crystal & space group & system & functional & remark & result \\
\hline
Au2SbTe & R-3m, #166 & - & PBEsol & - & lowest zone-center optical phonon frequency (negative if imaginary) 56.58 cm⁻¹ \\
SnS2 & R-3m & Ca substituting for Sn (site 2 of 2), 1 in 12 & MACE-MPA-0+D3(BJ) (machine-learned potential) & - & ΔE_sub -0.85 eV \\
K2MgC2O6 & R-3m, #166 & neutral carbon-site vacancy, calculated in a cell of 44 atoms & PBEsol0 & - & calculated largest E_g near the Fermi energy 2.389 eV; calculated highest occupied to lowest unoccupied eigenvalue gap 0.000 eV; total spin moment m_s of the cell 4 Bohr magnetons; largest local spin magnetic moment μ_spin 1.251 Bohr magnetons \\
Ag12SnGeS2O16 & I-4m2, #119 & - & PBEsol+D3(BJ) & doubtful: it includes the strain energy of another functional's geometry & energy relative to the composition-weighted average of Ag6GeSO8 and Ag6SnSO8 in their I41/amd forms 0.309 meV atom⁻¹ \\
Sr2AgZn & P4/mmm, #123 & - & HSE06 & - & average DOS within approximately ±0.4 eV of the Fermi level 0.651 states/eV per atom \\
Mg2ZnAs2 & P3m1, #156 & - & HSE06 & - & calculated largest E_g near the Fermi energy 1.137 eV; calculated highest occupied to lowest unoccupied eigenvalue gap 1.137 eV \\
Bi6Te3S5 & Cm, #8 & - & r2SCAN+D3(BJ) & - & heat of formation -0.29 eV/atom \\
Ba2CoAgN & P4/mmm, #123 & neutral cobalt-site vacancy, calculated in a cell of 30 atoms & PBEsol & - & average DOS within approximately ±0.4 eV of the Fermi level 0.490 states/eV per atom; spin polarization around the Fermi energy -2.67 %; total spin moment m_s of the cell 1.272 Bohr magnetons; largest local spin magnetic moment μ_spin 0.572 Bohr magnetons \\